Calculated properties

Task: estimate the r²SCAN result for MgZn3Cl8 in P1.
Answer: density 2.688 g/cm3, average distance from each atom to its closest neighbor 2.278 Å, unit-cell parameter a 6.163 Å, unit cell dimension b 6.466 Å, lattice parameter c 7.814 Å and mean separation ⟨d⟩ between zinc and its 4 closest neighbors 2.275 Å

Q: What does GGA-PBEsol give for Li2AsPSe4 in Cm?
A: The density is 4.513 g/cm3, the average distance from each atom to its closest neighbor is 2.410 Å, the mean separation ⟨d⟩ between arsenic and its 3 closest neighbors is 2.541 Å and the mean separation ⟨d⟩ between phosphorus and its 3 closest neighbors is 2.342 Å.